Computed values

Compound; Space group; System; Functional; Remark; Theoretical bandgap energy [eV]; observed
Ni2CuGa intermetallic; P4/mmm; -; PBEsol; -; 0.00; -
niobium aluminum nitride (Nb3AlN2); P63/mmc; -1% biaxial strain parallel to (0001); r²SCAN; -; 0.00; -
Sc2Al2GaN5; R-3m; -; GW (G0W0@HSE06); -; 2.69; -
Sr3Si2O7; I4/mmm; -; HSE06; -; 5.55; -
GaSnSiN3; Cc; -; DD-r2SCANH; -; 2.93; -
Ti2TaS2Se4; Cm; -; BEEF-vdW; -; 0.00; -
Ru3PtNiAl5 intermetallic; P4mm; +4.5% shear deformation between [001] and [100]; PBEsol; -; 0.00; -
TaAsS; Immm; -; PBEsol; -; 0.00; -
magnesium tin phosphide (MgSn2P2); Cmc21; -; r²SCAN; doubtful: so small a gap may close between the k-points; 0.04; -
Mo2Au intermetallic; I4/mmm; -; LDA; -; 0.00; -
D019 WCo3; P63/mmc; +1.2% biaxial strain in the (0001) plane; HSEsol; -; 0.00; -
Sn; Pm-3n; -; HSE06; -; 0.00; Sn (α): band gap = 0.0 eV (300 K, direct)
magnesium boride (MgB4); Pnma; -; PBEsol; -; 0.33; -
Ge3Si2C; P3m1; +3% [0001] uniaxial strain; PBEsol; -; 0.00; -
zirconium gallium boride (Zr2GaB); R-3m; -0.5% biaxial strain parallel to (11-20); HSE06; -; 0.00; -
calcium lanthanum sodium selenide (Ca2LaNaSe4); Cmmm; -; HSE06; -; 2.88; -
Cd2Zn3Se3Te2; R3m; on the lattice of Hg2Zn3Se3Te2; GW (G0W0@r2SCAN); -; 0.98; -
Ta6W5Nb; Immm; -; HSE06; -; 0.00; -
V2CO; P63/mmc; +1.2% shear deformation between [0001] and [1-100]; r2SCAN+D3(BJ); -; 0.00; -
indium gallium aluminum phosphide (InGaAl5P7); R3m; -; r²SCAN; -; 1.43; -
Pd3S; Cmcm; -; HSE06; -; 0.00; -
TaRhNiZn intermetallic; I-4m2; -; PBEsol; -; 0.00; -
barium manganese niobium oxide (Ba2MnNbO6); Fm-3m; spin polarization neglected; r2SCAN+rVV10; -; 0.00; -
calcium zinc oxide (CaZn7O12); Im-3; -; vdW-DF2; -; 0.00; -
Zr2SnSe3Te3; P3m1; -; rev-vdW-DF2; -; 0.00; -
Li2Na2Rb3CsTe4; Fmm2; -; HSE06; -; 2.90; -
Ba2MgBi2 intermetallic; Cmc21; -0.8% [010] uniaxial strain; HSE06; -; 0.94; -
Cr3Co intermetallic; Pm-3n; +0.8% [001] uniaxial strain; HSEsol; -; 0.00; -
NbSi5CGe5; P3m1; -; LDA; -; 0.00; -
rubidium potassium barium antimonide (RbKBa2Sb2); P-6m2; using the CsKBa2Sb2 cell parameters; PBEsol; -; 0.30; -
MoPt intermetallic; Pmma; [100] axis strained by +1%, remaining dimensions unchanged; HSE06; -; 0.00; -
lead selenide (Pb3Se4); Pbam; -; PBEsol; doubtful: it relaxed to a cell whose proportions differ from the given one's by over 8%; 0.00; -